Simulation summary

At the r2SCAN level, Br diffusion along the Σ11 (113)[1-10] symmetric tilt grain boundary in fcc Rh (remark: this method missed its lab check) shows a ΔE_seg (reference: most stable solute site in bulk Rh, negative = segregation favored) of -0.74 eV.